## lutetium yttrium beryllium boride LuY2BeB5 [Amm2], compare: mixture
RPBE results
volume V from the Hammer–Hansen–Nørskov functional (RPBE): 12.70 A^3/atom
formation energy computed using the RPBE functional: -0.460 eV atom⁻¹

## strontium copper silicide SrCu3Si [P4/nmm], compare: elements
RPBE results
volume V from the Hammer–Hansen–Nørskov functional (RPBE): 18.65 A^3/atom
formation energy computed using the RPBE functional: -0.199 eV atom⁻¹

## rhodium iridium boride RhIr3B [P3m1], compare: mixture
RPBE results
volume V from the Hammer–Hansen–Nørskov functional (RPBE): 13.08 A^3/atom
formation energy computed using the RPBE functional: -0.099 eV atom⁻¹

## Sr-Pd-Ga compound SrPd2Ga2 [I4/mmm], compare: mixture
RPBE results
volume V from the Hammer–Hansen–Nørskov functional (RPBE): 21.56 A^3/atom
formation energy computed using the RPBE functional: -0.687 eV atom⁻¹